the first transition state in the aqueous cleavage of the In-P bond of In(OH)2(H2O)-PH2 (a cluster model of InP) by HF, 1 further explicit water, etchant at 1 mol/L, a path on which the metal first binds the new group; at this point: H transfer by B3LYP-D4/C-PCM => In–P distance to the leaving group 2.542 angstrom, abs(ν_imag) 742 1/cm
third intermediate in the aqueous oxidation of the In-P bond of In(OH)2(H2O)-PH2 (a cluster model of InP) by H2O2, 1 further explicit water, etchant at 1 mol/L, multistep oxidation; at this point: with the bond whole and a new group other than water on the metal after the oxidant has split by B3LYP-D4/C-PCM => In–P distance to the leaving group 2.604 angstrom